With PBEsol, we obtain for an individual C atom on the (111) surface of Ag (remark: not checked against measurements) an E<sub>b</sub> of the adatom relative to the free atom (negative = bound) of -3.909 eV.
Calculations on the gas-phase dissociation Se(OH)(OMe)⁺ → Se(OMe) + OH⁺ with ωB97M-V//ωB97X-D3(BJ) (remark: not checked against measurements) yield a reaction energy for dissociation at 0 K of 7.37 eV.
Calculations on an In atom (with a share of the trapped electrons; neighbours O at 2.18, 2.20, 2.25 and 2.29 Å; nearest metal In at 2.93 Å; 4.2 Å from the defect) at interstitial H (charge -1; as a hydroxyl; nearest metals In at 2.6 Å, In at 2.7 Å, In at 3.0 Å, In at 3.2 Å and In at 3.2 Å) in In<sub>2</sub>O<sub>3</sub> in the amorphous state with HSE06 on r²SCAN geometries (remark: such values missed their lab check, which had only other elements; a learned potential made the glass; it may ionize in a larger cell; metals trap two of the electrons, and in HSE06 such forms are almost never as stable as charge +1; includes a lasting rearrangement of the glass; the sign means little, as η is near 1) yield a C_Q (e²qQ/h) of ¹¹⁵In of -153 MHz and an EFG asymmetry parameter η of 0.98.
Calculations on the reaction O-H* + Ta(NtBu)(NEt2)3 → O-Ta(NtBu)(NEt2)2* + HNEt2 (first ligand exchange) on hydroxylated hexagonal La<sub>2</sub>O<sub>3</sub>(0001) (10.0 OH nm⁻²) (surface supercell of 1.20 nm²) with RPBE//r²SCAN+rVV10 (remark: r2SCAN+rVV10 missed its lab check on barriers; crowded by its periodic images) yield an activation energy from the adsorbed state of 0.30 eV, an apparent barrier referenced to separated reactants of 2.32 eV and a reverse barrier height with respect to the products in their adsorbed state of 0.43 eV.
Calculations on t-HfO<sub>2</sub> (P42/nmc) (in-plane lattice fixed to the polar phase's (101) plane at +2% biaxial strain, most stable orientation of this phase) with HSE06 on r²SCAN+rVV10 geometries (remark: not checked against measurements; the tetragonal cell is distorted, and is tetragonal only on average) yield a calculated bandgap of 6.36 eV.
With rev-vdW-DF2, we obtain for AlH(Me-amd) adsorbed on Ir(111) (Me-amd: N,N'-dimethylacetamidinate) (remark: this method missed its lab check; a bond is so stretched that an adsorbate may be little more than its pieces) a formation energy ΔE<sub>f</sub> with respect to solid aluminum and gaseous CH<sub>4</sub>, NH<sub>3</sub> and H<sub>2</sub> of 0.43 eV.
Calculations on Ce-alloyed polar Pca2₁ HfO<sub>2</sub> with Ce on 6.25% of cation sites ((001) film, -3% biaxial strain, Hf<sub>30</sub>Ce<sub>2</sub>O<sub>64</sub> SQS cell, homogeneous polarization switching with polar and spacer layers interchanged) with HSE06 on r²SCAN+rVV10 geometries (remark: not checked against measurements) yield an activation barrier for ferroelectric switching of 66.0 meV per formula unit.
Calculations on an isolated neutral Ne–Hf atom pair (lowest-energy state found, with respect to the isolated atoms) with scalar-relativistic CCSD(T) (remark: not checked against measurements) yield a pair potential V(r) at r = 0.6 Å of 569.1 eV and a pair potential V(r) at r = 0.7 Å of 321.7 eV.